DFT results

Na4TlI5 in Immm, (100) surface, 9.1 Å film by HSEsol → ionisation energy 5.62 eV
Cs2TiBr5I in I4mm, (1 0 0)-oriented surface, 11.5 Å thick film by DFT-PBEsol → electron affinity 4.77 eV
SrSb2 in P21/m, (1 1 0)-oriented surface, 6.4 Å thick film by DFT-HSE06 → theoretical band gap 0.44 eV
InGa4NAs4 in R3m, neutral vacancy on the As sublattice (site 4 of 4), 40-atom host supercell, chemical potentials taken from the elemental phases by DFT (LDA) (remark: doubtful: it includes the strain energy of another functional's geometry) → E_f 2.98 eV
Li2Ta3N5 in C2/m, (1 1 0)-oriented surface, 7.7 Å thick film by r2SCAN+D3(BJ) → ionisation energy 2.95 eV
YRh4Ge2 in P42/mnm, (0 0 1)-oriented surface, 7.7 Å thick film by DFT-HSE06 → theoretical band gap 0.00 eV
Co2Sn13 in P-1 by DFT-HSE06 → D(E) averaged from about 0.4 eV below to about 0.4 eV above E_F 0.325 states/eV per atom
Ni5Sb2 in P-1, Sn dopant on a Sb site (10-fold site), 1 out of 8 by DFT-PBEsol → D(E) averaged from about 0.4 eV below to about 0.4 eV above E_F 0.750 states/eV per atom
SrCu2AsSb in P4/nmm, Sn dopant on a Sb site, 1 out of 8 by DFT-HSE06 → energy of substitution 0.80 eV
Hf4Co2SnSb in P-1 by PET-OMat-S (machine-learned potential) → heat of formation -0.43 eV per atom
PtInF6 in C2/m, Ge dopant on an In site, 1 out of 4 by MACE-MPA-0 (machine-learned potential) (remark: doubtful: it includes the strain energy of another functional's geometry) → energy of substitution 0.38 eV
Hf2ZrIn3, (010) film, about 13 Å thick ({110} on the underlying tetragonal axes), with Cd for the outermost In by HSEsol+SOC → theoretical band gap 0.00 eV